Calculated properties

cristobalite-like GeSe$_2$ [I$\bar{4}$2d], tin substituting for selenium by r²SCAN+rVV10 with HSE06 band edges (remark: such peaks were too low in GaN) → emission peak if radiative (electron capture at charge +2) 1.04 eV
2H-MoS2 [P63/mmc], Ca on Mo's site by r²SCAN+rVV10 with HSE06 band edges (remark: such peaks were too low in GaN) → emission peak if radiative (hole capture at charge -2) 0.74 eV